Computed values

Within PBEsol, Pd8CuAu (Cmmm) is found to have a density of states within about 0.4 eV of the Fermi level of 1.406 states/eV per atom, a shear modulus (Hill average) of 50.50 GPa, a Young's modulus (Hill average) of 139.6 GPa, a highest zone-centre vibration of the computed cell of 222.9 cm⁻¹, an energy of mixing from Pd4Cu and Pd4Au in the I4/mmm structure of -1.330 meV/atom and a Poisson's ratio (Hill average) of 0.382.